{"formula": "monoclinic Hf₃Au₂Al₄", "sg": "C2/m, No. 12", "xc": "r2SCAN meta-GGA", "ΔHf [eV/atom]": -0.55}
{"formula": "orthorhombic Y₂AgIn₂", "sg": "Amm2, No. 38", "xc": "r2SCAN meta-GGA", "ΔHf [eV/atom]": -0.52}
{"formula": "tetragonal CaLaSn₆", "sg": "P4/mmm, No. 123", "xc": "r2SCAN meta-GGA", "ΔHf [eV/atom]": -0.46}
{"formula": "La2CrPdAs2O2", "sg": "P-4m2", "xc": "r2SCAN meta-GGA", "ΔHf [eV/atom]": -2.08}
{"formula": "Pb2HgO2(SO4)", "sg": "P-1", "xc": "r2SCAN+rVV10", "ΔHf [eV/atom]": -1.35}
{"formula": "monoclinic Li₄Ni₃Mn(PO₄)₄", "sg": "Pm, No. 6", "xc": "r2SCAN+U", "ΔHf [eV/atom]": -2.33}
{"formula": "monoclinic C₁₂H₁₀Br₂O₆", "sg": "P2₁/c, No. 14", "xc": "r2SCAN+rVV10", "ΔHf [eV/atom]": -0.34}
{"formula": "orthorhombic Cr₂Rh₃Ir₃", "sg": "Pmmm, No. 47", "xc": "r2SCAN meta-GGA", "ΔHf [eV/atom]": -0.20}